First-principles data

[LDA] Nb3Se2Te4 [P-6m2]: density of states within about 0.2 eV of the Fermi energy = 1.095 states/eV per atom
[r2SCAN] IrCo6 [R-3m]: density of states within about 0.2 eV of the Fermi energy = 0.820 states/eV per atom, electron spin polarization in an energy window around EF = -64.27 %, largest atomic spin magnetic moment = 2.025 μB
[r2SCAN] SiSn [Pm-3m]: density of states within about 0.2 eV of the Fermi energy = 0.514 states/eV per atom, avg. Fermi velocity vF = 14.12 10⁵ m/s, ΔE relative to P3m1 = 528.5 meV atom⁻¹
[TM] MnCuSrGe2 [I-4m2], +3% uniaxial strain along [001] (remark: doubtful: the cell isn't fully relaxed): density of states within about 0.2 eV of the Fermi energy = 0.456 states/eV per atom, electron spin polarization in an energy window around EF = -0.56 %, largest atomic spin magnetic moment = 3.465 μB, strain energy per atom = 3.549 meV atom⁻¹, uniaxial stress (tension positive) = 2.739 GPa
[r2SCAN] TiNbMo3Al3 [Pmm2]: density of states within about 0.2 eV of the Fermi energy = 0.625 states/eV per atom
[HSE03] Zr4SnC2Se [P-6m2]: density of states within about 0.2 eV of the Fermi energy = 0.329 states/eV per atom
[r2SCAN] AgCuLi6Fe2 [Cm]: density of states within about 0.2 eV of the Fermi energy = 0.454 states/eV per atom, electron spin polarization in an energy window around EF = -41.39 %, largest atomic spin magnetic moment = 2.877 μB
[r2SCAN] RhCo6Pt [P4/mmm], -1.5% biaxial strain in the (100) plane: density of states within about 0.2 eV of the Fermi energy = 0.718 states/eV per atom, electron spin polarization in an energy window around EF = -60.45 %, largest atomic spin magnetic moment = 2.044 μB
[v2-sregTM] Ni6ZnGe [P-6m2], on the lattice of Ni6ZnSn: density of states within about 0.2 eV of the Fermi energy = 0.954 states/eV per atom, electron spin polarization in an energy window around EF = -58.42 %, largest atomic spin magnetic moment = 0.300 μB
[PBEsol] Au6PdMg [I4/mmm]: density of states within about 0.2 eV of the Fermi energy = 0.301 states/eV per atom, polycrystalline shear modulus in the Voigt-Reuss-Hill approximation = 29.87 GPa, Young's modulus E in the Hill approximation = 84.30 GPa, elastic constant C11 = 185.4 GPa, elastic constant C12 = 146.5 GPa, elastic constant C13 = 144.3 GPa
[WC] Y3Rh2PdIn3 [P-62m]: density of states within about 0.2 eV of the Fermi energy = 0.609 states/eV per atom
[r2SCAN+SOC] CoWTaTi [F-43m]: density of states within about 0.2 eV of the Fermi energy = 0.428 states/eV per atom
[PBEsol] Ta6FeBi2 [P-62m], on the lattice of Ta6FeSb2: density of states within about 0.2 eV of the Fermi energy = 0.622 states/eV per atom
[optB88-vdW] AlPt4Nb2Ti [R-3m]: density of states within about 0.2 eV of the Fermi energy = 0.771 states/eV per atom
[BEEF-vdW] In2Te3 [P3m1]: density of states within about 0.2 eV of the Fermi energy = 0.448 states/eV per atom, ΔE relative to F-43m = 168.8 meV atom⁻¹
[HSE06] Ni5CoSi3 [I-4m2], on the lattice of CoPt5Si3: density of states within about 0.2 eV of the Fermi energy = 0.281 states/eV per atom
[SCAN+rVV10] RuNi2Pt2Pd [P4/mmm], +2% biaxial strain in the (001) plane, other dimensions held (remark: doubtful): density of states within about 0.2 eV of the Fermi energy = 1.049 states/eV per atom, electron spin polarization in an energy window around EF = -48.38 %, largest atomic spin magnetic moment = 0.969 μB
[r2SCAN] ZrTiCN [R3m], -2.4% uniaxial strain along [1-100]: density of states within about 0.2 eV of the Fermi energy = 0.292 states/eV per atom, avg. Fermi velocity vF = 6.825 10⁵ m/s, strain energy per atom = 9.183 meV atom⁻¹, uniaxial stress (tension positive) = -10.91 GPa
[LDA] YCa3Te4 [Cmmm]: density of states within about 0.2 eV of the Fermi energy = 0.289 states/eV per atom
[vdW-DF-cx] ZnRu3Hf4 [P4/mmm]: density of states within about 0.2 eV of the Fermi energy = 0.275 states/eV per atom
[LDA] Ir3PtNi2 [P3m1]: density of states within about 0.2 eV of the Fermi energy = 1.576 states/eV per atom, electron spin polarization in an energy window around EF = -27.66 %, largest atomic spin magnetic moment = 0.589 μB, orbital moment of the most magnetic element = 0.049 μB
[LAK] OsBaN3 [Pmc21]: density of states within about 0.2 eV of the Fermi energy = 0.169 states/eV per atom
[HSE06] InCoRe [I4mm], on the lattice of MnCoIn: density of states within about 0.2 eV of the Fermi energy = 0.779 states/eV per atom, avg. Fermi velocity vF = 3.478 10⁵ m/s
[LAK] Sc2YS3 [P-3m1]: density of states within about 0.2 eV of the Fermi energy = 0.484 states/eV per atom
[PBEsol] Zn6NiIrBa2 [R-3m]: density of states within about 0.2 eV of the Fermi energy = 0.454 states/eV per atom
[PBEsol] WC-type ruthenium monoboride, at 1.5 GPa: density of states within about 0.2 eV of the Fermi energy = 0.267 states/eV per atom, avg. Fermi velocity vF = 6.760 10⁵ m/s
[HSE06] Sr2IrRhZn4 [Amm2], +3.38% shear strain between [001] and [100]: density of states within about 0.2 eV of the Fermi energy = 0.428 states/eV per atom, strain energy per atom = 1.149 meV atom⁻¹, τ = 0.503 GPa
[MVS] Ir4V2Ti2ScY [C222], -4.5% biaxial strain in the (001) plane, other dimensions held: density of states within about 0.2 eV of the Fermi energy = 0.595 states/eV per atom
[OFR2] Pd3Ba2O5 [Cmmm], at 20 GPa: density of states within about 0.2 eV of the Fermi energy = 0.544 states/eV per atom
[r2SCAN] Cr3Ge [Pm-3n], -1% uniaxial strain along [111]: density of states within about 0.2 eV of the Fermi energy = 0.713 states/eV per atom, strain energy per atom = 1.308 meV atom⁻¹, uniaxial stress (tension positive) = -3.515 GPa
[MS-B86bl] SbGa3N2P2 [P3m1]: density of states within about 0.2 eV of the Fermi energy = 0.205 states/eV per atom
[LDA] GaAl2P2As [Immm], at 10 GPa: density of states within about 0.2 eV of the Fermi energy = 0.408 states/eV per atom